DFT results

The initial uptake of MoOCl4 with no inhibitor on bare Mo(110) versus amorphous HfO2 with 6.7 OH per nm² (precursor at 10 Pa) was studied in transition-state theory on rev-vdW-DF2//r2SCAN+rVV10 (no better than guessing on published processes) (remark: this method missed its lab check on sticking probabilities; first steps on ideal surfaces, not a film's selectivity; one patch of a glass that a learned potential made; this approach missed its lab check on selectivity; uptake on HfO2 may be too low; uptake on Mo(110) may be too high), where its log10[uptake rate on Mo(110) / uptake rate on HfO2] at 250 °C equals 3.0 and its log10[uptake rate on Mo(110) / uptake rate on HfO2] at 400 °C equals 3.4.